{"formula": "bare Cu(111) surface", "case": "ordered monolayer of the thiol C18H38S (R-SH → RS* + ½ H2, R = octadecyl), 4.55 molecules per nm², 1 per cell", "xc": "r2SCAN+rVV10 on rev-vdW-DF2 geometries", "remark": "this kind of calculation missed its lab check; without the metal adatoms that real thiolates bind; such changes were mostly too negative", "work-function modification Δϕ due to the coating [eV]": -1.12}
{"formula": "bare amorphous InGaZnO4", "case": "C atom (bonded to F and 2 C, and to Zn of the surface) of intact adsorbed hexafluorobutadiene, coverage 0.86 per nm²", "xc": "r2SCAN ΔSCF on r2SCAN+rVV10 geometries", "remark": "its lab check passed, but had no case like this; one small patch, and a learned potential made the glass; a bond of the surface opens", "C 1s XPS peak position on a binding-energy scale zeroed at the adsorbate-free surface's vacuum level and calibrated with one measured line [eV]": 292.03}
{"formula": "zincblende Ge0.5Si0.5", "case": "point defect Pt_Ge, ordered model, neutral, 1e20 defects/cm³", "xc": "PBEsol (partly with r2SCAN force constants) + T-matrix and Boltzmann transport", "remark": "the same calculation in r2SCAN missed its lab check; rough, as its electronic state depends on the k-points; the real, disordered material conducts heat much less well; rough, as an atom is too loosely held to be harmonic; the force constants are rough", "phonon thermal conductivity degradation (T = 300 K) [%]": 84, "excess thermal resistivity at 300 K [m K/kW]": 47}
{"formula": "antipolar orthorhombic Pbca ZrO2 with an yttrium cation fraction of 12.5% and a compensating oxygen-vacancy concentration of 3.12% of O sites", "case": "stress-free, one quasi-random Zr28Y4O62 cell", "xc": "DFT-PBEsol", "minimum pseudocubic lattice parameter [angstrom]": 5.072, "pseudocubic lattice parameter b_pc, with a_pc ≤ b_pc ≤ c_pc [angstrom]": 5.131, "length of the longest pseudocubic cell edge [angstrom]": 5.258}
{"formula": "wet-chemical oxidation of the germanium–silicon bond in GeHF2–SiH3 (SiGe cluster model) by aqueous peracetic acid", "case": "3 further explicit waters, etchant at 1 mol/L, multistep oxidation", "xc": "PBE0-D3(BJ)/SMD//B3LYP-D4", "remark": "this method missed its lab check; in ωB97M-V/SMD it lies below a neighboring minimum, so is no barrier from that side", "relative Gibbs energy of TS1 (Si-O bond forming and H transfer, 25 °C, separated reactants taken as zero) [kJ/mol]": 64.4}
{"formula": "amorphous indium-zinc oxide (5:1 In:Zn)", "case": "In atom (neighbours O at 2.12, 2.13, 2.16, 2.18 and 2.34 Å; H at 1.98 Å; nearest metal In at 3.16 Å; 1.98 Å from the defect) at interstitial H (charge -1; as H on metal; nearest metals In at 2.0 Å, In at 2.0 Å, In at 2.7 Å, In at 3.1 Å and In at 3.2 Å)", "xc": "HSE06 on r2SCAN geometries", "remark": "such values missed their lab check, which had only other elements; a learned potential made the glass; usually not the lowest form at this charge; includes a lasting rearrangement of the glass; the sign means little, as η is near 1", "quadrupole coupling constant C_Q of ¹¹⁵In [MHz]": -156, "asymmetry parameter of the nuclear quadrupole interaction": 0.95}
{"formula": "wurtzite-structure Al0.75Sc0.25N with 8.33% of its cation sites occupied by Y", "case": "(0001) film at -2% biaxial strain, one quasi-random Al32Sc12Y4N48 cell", "xc": "DFT-PBEsol", "remark": "not checked against measurements", "static dielectric constant in the c-plane, strain-clamped": 10.10, "c-axis static dielectric constant, strain-clamped": 12.94}
{"formula": "m-HfO2", "case": "H_i-W_Hf, in its lowest form at each charge", "xc": "DD-r2SCAN", "remark": "not checked against measurements", "E(0/-1) - E_VBM [eV]": 5.08, "pressure coefficient of ε(0/-1) − E_V [meV/GPa]": 45, "rate of change with pressure of E_C − E_T for the (0/-1) level [meV/GPa]": -37}
{"formula": "fragmentation of the vapor-phase BCl3(py) complex on electron capture into a BCl3⁻ ion and a pyridine molecule", "case": "py: pyridine", "xc": "PBE0-D3(BJ)//ωB97X-D3(BJ)", "remark": "not checked against measurements", "thermodynamic energy threshold E_thr at 0 K [eV]": 0.58}
{"formula": "the gas-phase dissociation TiCl3(OCH2CF3)⁻ → TiCl3 + OCH2CF3⁻", "xc": "ωB97M-V//ωB97X-D3(BJ)", "remark": "not checked against measurements", "0 K dissociation energy [eV]": 4.17}
{"formula": "3C-SiC crystal (F-43m) with 1.8×10²¹ arsenic atoms per cubic centimeter incorporated on 3.7% of its silicon sites", "case": "periodic array of neutral dopants, at the undoped r2SCAN lattice, no spin-orbit coupling", "xc": "HSE06 on r2SCAN geometries", "remark": "this method missed its lab check", "rigid-band electron optical effective mass of the undoped host at equal carrier density [m₀]": 0.371, "unscreened plasma energy of the undoped host in the rigid-band approximation at the same electron concentration [eV]": 2.58}
{"formula": "pristine (100) surface of TiN", "case": "RuO4 adsorbed on a full inhibitor layer of benzotriazole (bound by benzotriazole → C6H4N3* + ½ H2; 5.0 per nm²), 1.78 nm² cell, gas at 10 Pa", "xc": "transition-state theory on rev-vdW-DF2//r2SCAN+rVV10", "remark": "not checked against measurements; it binds more strongly between the inhibitors; the adsorbed precursor is ionized, so this holds only at about one per cell; with estimated vibrations", "lg θ_eq for molecular adsorption at 250 °C, with no reactions considered": -5.9}
{"formula": "a rearranged form of fluorinated rutile TiO2(110), with terminal F and bridging F, after adsorbing 0.9 HF per nm²", "case": "1.15 nm² cell", "xc": "r2SCAN+rVV10", "remark": "sensitive to the slab's thickness", "pre-modification mean Bader charge of surface Ti that becomes bonded to 1 added F [e]": 2.34, "mean Bader charge of surface Ti bonded to 1 added F, after modification [e]": 2.42, "mean bond length before surface modification of the Ti–F and Ti–O backbonds that stay unbroken (surface Ti that binds 1 of the added F atoms) [angstrom]": 1.889, "mean back-bond length after the modification step for surface titanium bearing 1 added F (intact bonds to fluorine and oxygen only) [angstrom]": 1.981}
{"formula": "reaction IrHCl(g) + e⁻ → IrCl⁺(g) + H⁻(g) + e⁻", "xc": "r2SCAN-D4//ωB97X-D3(BJ)", "remark": "not checked against measurements", "thermodynamic energy threshold E_thr at 0 K [eV]": 11.27}
{"formula": "surface reaction CH3CH2CH_ads → CH3CH2C_ads + H_ads on CoSi(100), Co/Si termination", "xc": "optB88-vdW//rev-vdW-DF2", "remark": "not checked against measurements", "reaction energy with each species adsorbed separately [eV]": 0.23}
{"formula": "O-site N dopant in amorphous InGaZnO (In/Ga/Zn = 2/1/3)", "case": "at an O site originally bonded to Zn at 1.88 Å, Zn at 1.92 Å, In at 2.04 Å", "xc": "HISS", "remark": "a learned potential made the glass; not checked against measurements, and a related check on crystals missed; one site in one model; includes a lasting rearrangement of the glass", "E_CBM - E(+1/-1) [eV]": 0.37, "E(+1/-1) - E_VBM [eV]": 2.83}
{"formula": "gaseous BBr3", "xc": "PBE0-D3(BJ)", "permanent dipole moment [D]": 0.00, "highest occupied molecular orbital (HOMO) energy [eV]": -8.27, "theoretical HOMO-LUMO energy gap [eV]": 6.20, "zero-point vibrational energy [kJ/mol]": 15.8, "standard molar entropy at 298 K [J/(mol K)]": 324, "harmonic IR peak position of the most intense band [cm^-1]": 834}
{"formula": "amorphous In-Ga-Zn-O (In:Ga:Zn = 2:1:1)", "case": "In atom (bonded to 5 O; 3.88 Å from the defect) (the higher in shift of 2 such) at an O vacancy holding one H (charge +1; as H on metal; the missing O was bonded to 1 In, 1 Ga and 2 Zn; nearest metals In at 1.9 Å, Zn at 2.0 Å, Zn at 2.1 Å, Ga at 2.2 Å and Ga at 3.6 Å)", "xc": "DFT-r2SCAN", "remark": "not checked against measurements; a learned potential made the glass; without the cell's charged background, about 0.2 eV higher per unit of positive charge; with the core hole its sign may differ", "initial-state In 1s core-level binding energy shift relative to the In average in the defect-free film [eV]": 0.36, "In 1s BE shift (initial state only, same atom, defective minus pristine) [eV]": 0.12}
{"formula": "bulk ZrF4", "sg": "C2/c", "case": "etch reaction ZrF4(s) + TMEDA(g) → ZrF4(TMEDA)(g) (TMEDA = tetramethylethylenediamine)", "xc": "rev-vdW-DF2//r2SCAN+rVV10", "remark": "only r2SCAN+rVV10 has a lab check's verdict", "overall reaction energy, normalized per atom removed [eV]": 0.13}
{"formula": "the reaction Mo(C2H5)Br3* → MoBr3* + C2H5* on Mo(110)", "xc": "r2SCAN+rVV10//rev-vdW-DF2", "remark": "the same calculation in rev-vdW-DF2 missed its lab check; a lower path, on which other bonds change too, may exist; no saddle was found on the path; a reactant or product has no intact minimum; further bonds break past the saddle", "forward barrier on the proposed reaction coordinate, measured from the adsorbed reactant [eV]": 0.49}
{"formula": "CoCp(CO)2 adsorbed on bare W(110)", "case": "coverage 0.88 per nm², intact", "xc": "r2SCAN+rVV10", "remark": "at best metastable, as a reacted form is lower in r2SCAN+rVV10", "shortest bond from adsorbate Co to surface W [angstrom]": 2.60, "shortest bond from adsorbate O to surface W [angstrom]": 2.15, "shortest bond from adsorbate C to surface W [angstrom]": 2.10, "largest change in C-O bond length on adsorption [angstrom]": 0.225, "largest change in Co-C bond length on adsorption [angstrom]": 0.202, "maximum change in C–C bond length upon adsorption [angstrom]": -0.018}
{"formula": "wurtzite-structure GaN with 33.3% of its cation sites occupied by Sb", "case": "stress-free, one quasi-random Ga32Sb16N48 cell", "xc": "r2SCAN+rVV10", "mean in-plane Born effective charge of Ga (plane normal to c) [e]": 2.93, "mean Z*_zz of Ga (z ∥ c) [e]": 2.98, "mean in-plane Born effective charge of Sb (plane normal to c) [e]": 2.91, "mean Z*_zz of Sb (z ∥ c) [e]": 3.72, "mean in-plane Born effective charge of N (plane normal to c) [e]": -2.92, "mean Z*_zz of N (z ∥ c) [e]": -3.23}
{"formula": "interstitial H near the interface of amorphous SiO2 on amorphous InGaZnO4 (model 2)", "case": "0.4 Å into the amorphous SiO2 from interface 2, bonded to 1 O at charge +1, bonded to 1 Zn at charge -1", "xc": "HISS", "remark": "one site in one model; one charge is only metastable; its depth differs with its charge; the same calculation in HSE06 missed its lab check", "E_t − E_v (+1/-1), a-InGaZnO4 [eV]": 3.96}
{"formula": "rock salt GaN with Mg on 8.33% of the cation sites and Nb on 4.17% of the cation sites", "case": "stress-free, one quasi-random Ga42Mg4Nb2N48 cell", "xc": "r2SCAN+rVV10", "CN_eff(Ga)": 5.9, "mean bond length around Ga [angstrom]": 2.106, "CN_eff(Nb)": 5.7, "mean bond length around Nb [angstrom]": 2.088, "CN_eff(Mg)": 6.0, "mean bond length around Mg [angstrom]": 2.185}